Simulation summary

a-InGaZnO4 at a low density of 4.75 g/cm³, O atom (bonded to 2 Ga and 1 Zn at 1.81 to 2.04 Å), defect-free, quenched sample 4 | r2SCAN with semicore states (remark: such values missed their lab check; a learned potential made the glass; the sign means little, as η is near 1) | quadrupole coupling C_Q of ¹⁷O: -3.33 MHz